First-principles data

- Ga5AlN6 in Cm, monoclinic, -1.2% biaxial strain in the (001) plane: DFT-PBE lattice constant a 16.44 Å, lattice constant b 3.165 Å, lattice constant c 5.239 Å, density 5.601 g/cm³, mean distance to the nearest neighbour 1.931 Å, shortest distance from Al to its first shell of neighbours 1.891 Å
- zinc blende BAs: DFT-r2SCAN hole mass (harmonic mean over directions) 0.219 m_e
- Ca4Al6O12S in I-43m, cubic: SevenNet-l3i5+D3(BJ) (machine-learned potential) volume 16 Å³/atom
- NbW2MoSe8 in Pmm2, orthorhombic: MS2 density of states within about 0.4 eV of the Fermi level 0.280 states/eV per atom